Computed values

Q: What does r2SCAN with a full core hole give for an O atom (neighbours Ga at 1.83 Å (which has 4 O), In at 2.14 Å (6 O), In at 2.14 Å (5 O)) in InGaZnO₄ in a low-density amorphous state at 4.75 g/cm³ (defect-free, quenched sample 2, 1 eV broadening, energy scale calibrated to ZnO's measured peak) (remark: such values missed their lab check; a learned potential made the glass)?
A: The O K-edge onset energy (σ = 0.25 Mb) is 531.52 eV, the O K-edge XAS centroid (528–548 eV) is 538.59 eV, the 1st peak energy in O K-XANES (of 3 peaks) is 533.4 eV, the hν at the 2nd of 3 O K-edge absorption maxima is 539.2 eV and the O K-edge absorption peak energy (3rd of 3 peaks) is 543.3 eV.